First-principles data

At the DFT (LDA) level, Zr3C2 (P-3m1) shows an electronic DOS in a window of about ±0.2 eV centered on the Fermi energy of 0.471 states/eV per atom.

According to WC, Pt5SnP (P4/mmm) has an electronic DOS in a window of about ±0.2 eV centered on the Fermi energy of 0.364 states/eV per atom.

According to rMS-RPBEl, Sr2GaO4 (I4/mmm) (fixed Sr2AlO4 cell) (remark: doubtful: the average over energy may be far from the value at the Fermi level itself, and can even change the other way) has an electronic DOS in a window of about ±0.2 eV centered on the Fermi energy of 1.396 states/eV per atom.

At the DFT-r2SCAN level, LaFeGe3 (I4mm) ((001) biaxial strain, ε = -1.5%) shows an electronic DOS in a window of about ±0.2 eV centered on the Fermi energy of 0.464 states/eV per atom, an E_strain of 5.435 meV/atom and a mean in-plane normal stress in the tension-positive convention of -3.190 GPa.

According to HSE06+D3(BJ), ZrTaSnS6 (P3m1) (fixed ZrTaSnSe6 cell) has an electronic DOS in a window of about ±0.2 eV centered on the Fermi energy of 0.230 states/eV per atom.

At the DFT-HSE06 level, ordered Ba0.75Ca0.25 (Pmm2) shows an electronic DOS in a window of about ±0.2 eV centered on the Fermi energy of 1.096 states/eV per atom.

According to DFT-r2SCAN, Ti3Ru (P4/mmm) has an electronic DOS in a window of about ±0.2 eV centered on the Fermi energy of 1.183 states/eV per atom, an average Fermi velocity of 2.860 10⁵ m/s, an isotropically averaged Drude plasma energy of 4.443 eV, a bare in-plane plasma frequency ωp,ab of 4.788 eV, a Drude plasma energy ħω_p along the c axis of 3.658 eV and a bulk resistivity × MFP, directional mean of 8.710 10⁻¹⁶ Ω m².

At the DFT-PBEsol level, Pt3Au2 (P-3m1) shows an electronic DOS in a window of about ±0.2 eV centered on the Fermi energy of 0.977 states/eV per atom, an isotropic shear modulus μ (Hill approximation) of 50.70 GPa, an E_Hill of 142.0 GPa, an elastic stiffness coefficient c11 of 357.7 GPa, an elastic stiffness coefficient c12 of 197.9 GPa and an elastic stiffness coefficient c13 of 178.4 GPa.

According to DFT (LDA), ScCuGa2 (R-3m) has an electronic DOS in a window of about ±0.2 eV centered on the Fermi energy of 0.415 states/eV per atom and an average Fermi velocity of 6.054 10⁵ m/s.

According to DFT-PBEsol, SnCdS2 (P-3m1) (on the lattice of SnHgS2) has an electronic DOS in a window of about ±0.2 eV centered on the Fermi energy of 0.200 states/eV per atom and an average Fermi velocity of 4.231 10⁵ m/s.

At the DFT (LDA) level, IrRh3 (P4/mmm) shows an electronic DOS in a window of about ±0.2 eV centered on the Fermi energy of 1.181 states/eV per atom and an average Fermi velocity of 4.928 10⁵ m/s.

At the PBEsol+SOC level, CaNiZnAl2 (I4mm) shows an electronic DOS in a window of about ±0.2 eV centered on the Fermi energy of 0.564 states/eV per atom.

According to r2SCAN+rVV10, PtNi2Ge4 (R-3m) has an electronic DOS in a window of about ±0.2 eV centered on the Fermi energy of 0.313 states/eV per atom.

According to r2SCAN+rVV10, orthorhombic NiGe (Pnma) (+1.5% uniaxial strain along [010]) has an electronic DOS in a window of about ±0.2 eV centered on the Fermi energy of 0.295 states/eV per atom and a tension-positive uniaxial stress of 1.635 GPa.

At the DFT (LDA) level, BaCdIn3 (I-4m2) shows an electronic DOS in a window of about ±0.2 eV centered on the Fermi energy of 0.330 states/eV per atom.

According to r2SCAN+SOC, V4GaSnC2 (P-6m2) (on the lattice of V4GaGeC2) has an electronic DOS in a window of about ±0.2 eV centered on the Fermi energy of 0.513 states/eV per atom.

At the DFT-HSE06 level, LaCo2SnSi (I4mm) shows an electronic DOS in a window of about ±0.2 eV centered on the Fermi energy of 0.280 states/eV per atom.

According to N12-SX, Au2NiGa (P4/mmm) has an electronic DOS in a window of about ±0.2 eV centered on the Fermi energy of 0.339 states/eV per atom and an average Fermi velocity of 7.570 10⁵ m/s.

At the DFT-r2SCAN level, TaCuGe2 (P4/nmm) shows an electronic DOS in a window of about ±0.2 eV centered on the Fermi energy of 0.242 states/eV per atom.

According to mBEEF, LaRuZnB2 (I-4m2) has an electronic DOS in a window of about ±0.2 eV centered on the Fermi energy of 0.591 states/eV per atom.

At the r2SCAN+SOC level, V6B3C (Amm2) shows an electronic DOS in a window of about ±0.2 eV centered on the Fermi energy of 0.295 states/eV per atom.

At the DFT-PBEsol level, TiPd4 (I4/m) (fixed TiCu4 cell) shows an electronic DOS in a window of about ±0.2 eV centered on the Fermi energy of 0.864 states/eV per atom, an isotropically averaged Drude plasma energy of 3.170 eV, a bare in-plane plasma frequency ωp,ab of 3.156 eV, a Drude plasma energy ħω_p along the c axis of 3.197 eV, a bulk resistivity × MFP, directional mean of 12.68 10⁻¹⁶ Ω m² and a basal-plane ρλ of 13.63 10⁻¹⁶ Ω m².

At the r2SCAN+SOC level, TiGe (Cmcm) shows an electronic DOS in a window of about ±0.2 eV centered on the Fermi energy of 0.479 states/eV per atom.

According to DFT-PBEsol, MgCu2Zn2O5 (R3m) has an electronic DOS in a window of about ±0.2 eV centered on the Fermi energy of 0.628 states/eV per atom.

According to AM05, W3Ag (Pm-3m) has an electronic DOS in a window of about ±0.2 eV centered on the Fermi energy of 0.545 states/eV per atom and an average Fermi velocity of 6.424 10⁵ m/s.

At the DFT (LDA) level, Y2Ir2In (Immm) (+3% biaxial strain in the (100) plane) shows an electronic DOS in a window of about ±0.2 eV centered on the Fermi energy of 0.656 states/eV per atom, an E_strain of 17.60 meV/atom and a mean in-plane normal stress in the tension-positive convention of 4.232 GPa.

At the DFT-PBEsol level, TaMoW6 (P4/mmm) (remark: doubtful: the k-mesh, or the interpolation on it, may be too coarse) shows an electronic DOS in a window of about ±0.2 eV centered on the Fermi energy of 0.388 states/eV per atom.

At the r2SCAN+SOC level, HfIr (Pmma) shows an electronic DOS in a window of about ±0.2 eV centered on the Fermi energy of 0.530 states/eV per atom and an average Fermi velocity of 5.566 10⁵ m/s.

According to DFT-PBEsol, Zr5Co (P4/mmm) (shear strain of +3% between the [100] and [001] directions) has an electronic DOS in a window of about ±0.2 eV centered on the Fermi energy of 1.086 states/eV per atom, an E_strain of 2.656 meV/atom and a τ_shear of 1.421 GPa.

According to MS-B86bl, Zr3Cu4Ge2 (P-62m) has an electronic DOS in a window of about ±0.2 eV centered on the Fermi energy of 0.358 states/eV per atom.

At the HISS level, Ti4CdC2P (P-6m2) shows an electronic DOS in a window of about ±0.2 eV centered on the Fermi energy of 0.400 states/eV per atom.

According to TPSS, Zr4AgZn (P4/mmm) (fixed Ti4AgZn cell) has an electronic DOS in a window of about ±0.2 eV centered on the Fermi energy of 0.716 states/eV per atom.